Simulation summary

hafnon (HfSiO4), substitutional Gd impurity at the Si site; r2SCAN meta-GGA; Bader charge of the Gd atom in charge state +3 2.10 e; Bader charge of the Gd atom in charge state +2 2.12 e; Bader charge of the Gd atom in charge state +1 2.12 e; Bader charge of the Gd atom in charge state -1 2.11 e
normal spinel MgAl2O4, substitutional Gd impurity at the Mg site; r2SCAN meta-GGA; Bader charge of the Gd atom in charge state +1 2.15 e